Computed values

Task: estimate the r2SCAN result for the Sc-Hf compound ScHf (P-6m2, no. 187).
Answer: relative width of the superconducting gap distribution on the Fermi surface (r2SCAN functional) 71 %, r2SCAN superconducting coherence length in the clean limit 101 nm, clean-limit London penetration depth (r2SCAN) 70 nm, λ$_{ep}$⟨(ħω)²⟩ with the r²SCAN functional 174 meV², r2SCAN logarithmically averaged phonon energy ħω_log 14.1 meV and clean-limit depairing current density 20.1 MA/cm²

Q: What does r2SCAN give for ordered Hf$_{0.75}$Zr$_{0.25}$N (P6$_3$/mmc, no. 194)?
A: The relative width of the superconducting gap distribution on the Fermi surface (r2SCAN functional) is 59 %, the r2SCAN superconducting coherence length in the clean limit is 124 nm, the clean-limit London penetration depth (r2SCAN) is 62 nm, the λ$_{ep}$⟨(ħω)²⟩ with the r²SCAN functional is 828 meV² and the ω$_{log}$ is 23.1 meV.

Q: What does r2SCAN give for Hf4PdAg (P4/mmm)?
A: The relative width of the superconducting gap distribution on the Fermi surface (r2SCAN functional) is 152 %, the r2SCAN superconducting coherence length in the clean limit is 326 nm, the clean-limit London penetration depth (r2SCAN) is 67 nm, the λ$_{ep}$⟨(ħω)²⟩ with the r²SCAN functional is 73 meV² and the r2SCAN logarithmically averaged phonon energy ħω_log is 9.6 meV.

Q: What does r2SCAN give for indium titanium nitride (InTi$_3$N$_2$) (P6$_3$/mmc, no. 194)?
A: The relative width of the superconducting gap distribution on the Fermi surface (r2SCAN functional) is 46 %, the r2SCAN superconducting coherence length in the clean limit is 29 nm, the intrinsic London penetration depth is 90 nm, the λ$_{ep}$⟨(ħω)²⟩ with the r²SCAN functional is 1093 meV² and the r2SCAN logarithmically averaged phonon energy ħω_log is 32.6 meV.

Q: What does r2SCAN give for zirconium tantalum carbide (ZrTa$_2$C$_3$) (Immm, no. 71)?
A: The relative width of the superconducting gap distribution on the Fermi surface (r2SCAN functional) is 29 %, the r2SCAN superconducting coherence length in the clean limit is 106 nm, the clean-limit London penetration depth (r2SCAN) is 38 nm, the λ$_{ep}$⟨(ħω)²⟩ with the r²SCAN functional is 1211 meV² and the r2SCAN logarithmically averaged phonon energy ħω_log is 24.5 meV.

Q: What does r2SCAN give for actinium silicide (AcSi$_3$) (P6$_3$/mmc, no. 194)?
A: The relative width of the superconducting gap distribution on the Fermi surface (r2SCAN functional) is 46 %, the r2SCAN superconducting coherence length in the clean limit is 225 nm, the intrinsic London penetration depth is 42 nm, the λ$_{ep}$⟨(ħω)²⟩ with the r²SCAN functional is 341 meV² and the r2SCAN logarithmically averaged phonon energy ħω_log is 18.3 meV.

Q: What does r2SCAN give for the Ti-Sn compound TiSn$_2$ (Fddd, no. 70)?
A: The relative width of the superconducting gap distribution on the Fermi surface (r2SCAN functional) is 94 %, the r2SCAN superconducting coherence length in the clean limit is 103 nm, the clean-limit London penetration depth (r2SCAN) is 76 nm, the λ$_{ep}$⟨(ħω)²⟩ with the r²SCAN functional is 189 meV² and the ω$_{log}$ is 10.2 meV.

Task: estimate the r2SCAN result for zirconium tantalum nitride (ZrTaN) (P4/nmm, no. 129).
Answer: relative width of the superconducting gap distribution on the Fermi surface (r2SCAN functional) 176 %, r2SCAN superconducting coherence length in the clean limit 279 nm, clean-limit London penetration depth (r2SCAN) 46 nm, λ$_{ep}$⟨(ħω)²⟩ with the r²SCAN functional 564 meV² and r2SCAN logarithmically averaged phonon energy ħω_log 22.9 meV

Q: What does r2SCAN give for the Sm-Pt-Ga compound Sm$_2$Pt$_3$Ga$_5$ (Ibam, no. 72)?
A: The relative width of the superconducting gap distribution on the Fermi surface (r2SCAN functional) is 77 %, the r2SCAN superconducting coherence length in the clean limit is 177 nm, the clean-limit London penetration depth (r2SCAN) is 96 nm, the λ⟨ω²⟩ is 95.3 meV² and the r2SCAN logarithmically averaged phonon energy ħω_log is 9.3 meV.

Task: estimate the r2SCAN result for zirconium molybdenum carbide (Zr$_2$Mo$_2$C$_3$) (C2/m, no. 12).
Answer: relative width of the superconducting gap distribution on the Fermi surface (r2SCAN functional) 38 %, r2SCAN superconducting coherence length in the clean limit 211 nm, clean-limit London penetration depth (r2SCAN) 60 nm, λ$_{ep}$⟨(ħω)²⟩ with the r²SCAN functional 834 meV² and r2SCAN logarithmically averaged phonon energy ħω_log 27.9 meV

Q: What does r2SCAN give for tantalum aluminum carbide (Ta$_2$Al$_4$C$_5$) (R-3m, no. 166)?
A: The relative width of the superconducting gap distribution on the Fermi surface (r2SCAN functional) is 23 %, the r2SCAN superconducting coherence length in the clean limit is 45 nm, the clean-limit London penetration depth (r2SCAN) is 92 nm, the λ$_{ep}$⟨(ħω)²⟩ with the r²SCAN functional is 906 meV² and the r2SCAN logarithmically averaged phonon energy ħω_log is 14.4 meV.

Q: What does r2SCAN give for the La-Pt-Al compound La$_2$Pt$_4$Al$_3$ (Cmce, no. 64)?
A: The relative width of the superconducting gap distribution on the Fermi surface (r2SCAN functional) is 39 %, the r2SCAN superconducting coherence length in the clean limit is 143 nm, the clean-limit London penetration depth (r2SCAN) is 93 nm, the λ$_{ep}$⟨(ħω)²⟩ with the r²SCAN functional is 116 meV² and the r2SCAN logarithmically averaged phonon energy ħω_log is 8.7 meV.

Q: What does r2SCAN give for hafnium titanium nitride (Hf$_2$TiN$_2$) (C2/m, no. 12)?
A: The relative width of the superconducting gap distribution on the Fermi surface (r2SCAN functional) is 84 %, the r2SCAN superconducting coherence length in the clean limit is 491 nm, the clean-limit London penetration depth (r2SCAN) is 70 nm, the λ$_{ep}$⟨(ħω)²⟩ with the r²SCAN functional is 632 meV² and the r2SCAN logarithmically averaged phonon energy ħω_log is 25.3 meV.

Task: estimate the r2SCAN result for rocksalt niobium monocarbide.
Answer: relative width of the superconducting gap distribution on the Fermi surface (r2SCAN functional) 28 %, r2SCAN superconducting coherence length in the clean limit 33 nm, clean-limit London penetration depth (r2SCAN) 36 nm, λ$_{ep}$⟨(ħω)²⟩ with the r²SCAN functional 1353 meV², r2SCAN logarithmically averaged phonon energy ħω_log 24.8 meV and clean-limit depairing current density 230.17 MA/cm²

Task: estimate the r2SCAN result for diniobium nitride (P-3m1, no. 164).
Answer: relative width of the superconducting gap distribution on the Fermi surface (r2SCAN functional) 52 %, r2SCAN superconducting coherence length in the clean limit 195 nm, clean-limit London penetration depth (r2SCAN) 42 nm, λ$_{ep}$⟨(ħω)²⟩ with the r²SCAN functional 663 meV² and ω$_{log}$ 25.3 meV

Task: estimate the r2SCAN result for La2NiZn (P21/m).
Answer: relative width of the superconducting gap distribution on the Fermi surface (r2SCAN functional) 45 %, r2SCAN superconducting coherence length in the clean limit 155 nm, clean-limit London penetration depth (r2SCAN) 100 nm, λ$_{ep}$⟨(ħω)²⟩ with the r²SCAN functional 69 meV² and r2SCAN logarithmically averaged phonon energy ħω_log 8.0 meV